Simulation summary

According to LAK on r2SCAN geometries, a Ga atom (neighbours O at 1.87, 1.87 and 1.88 Å; H at 1.57 Å; nearest metal Zn at 2.94 Å; 1.57 Å from the defect) at an O vacancy holding one H (charge -1; as H on metal; the missing O was bonded to 2 In and 1 Ga; nearest metals In at 1.9 Å, Ga at 1.9 Å, In at 2.1 Å, Zn at 3.9 Å and Zn at 3.9 Å) in low-density a-InGaZnO4 (ρ = 5.53 g/cm³) (remark: such values missed their lab check; a learned potential made the glass; metals trap two of the electrons, and in HSE06 such forms are almost never as stable as charge +1; the sign means little, as η is near 1) has a ⁷¹Ga C_Q of -17.7 MHz and an electric-field-gradient (EFG) asymmetry η of 0.98.